{"formula": "InAl3As4", "sg": "P-43m", "case": "interstitial Cu atom, atomically ordered alloy", "xc": "DFT (r2SCAN)", "Bader charge of the Cu atom (defect charge +1) [e]": 0.20, "Bader charge of the Cu atom (defect charge 0) [e]": -0.35, "Bader charge of the Cu atom (defect charge -1) [e]": -0.67}
{"formula": "Al", "sg": "Fm-3m", "case": "Sb in solid solution", "xc": "optB86b-vdW on r2SCAN geometries", "remark": "the same calculation in r2SCAN missed its lab check on differences between solutes", "equilibrium activation energy of diffusion by vacancies, from its most stable site [eV]": 0.77}
{"formula": "reaction MoCp(CO)2(NO)* → Mo(cyclo[CCHCHCHCH])(CO)2(NO)* + H* on Mo(321) precovered with 10.8 NH per nm²", "case": "supercell area of 1.67 nm²", "xc": "optB88-vdW//rev-vdW-DF2", "remark": "the same calculation in rev-vdW-DF2 missed its lab check on clean surfaces' barriers; the barrier may be far too high, as the path may not begin at the reactant's lowest pose; it binds differently on the clean surface", "energy of the transition state less that on the clean surface, both relative to the gas [eV]": 4.35}
{"formula": "F2 on the bare (10-10) surface of wurtzite ZnO", "case": "coverage 0.75 per nm², reacted: split into 2 × F (on Zn), 1 F-F bond opened", "xc": "r2SCAN+rVV10", "remark": "the gap nearly closes, so it's sensitive to the cell and method", "nonlocal dispersion term of the adsorption energy [eV]": -0.11}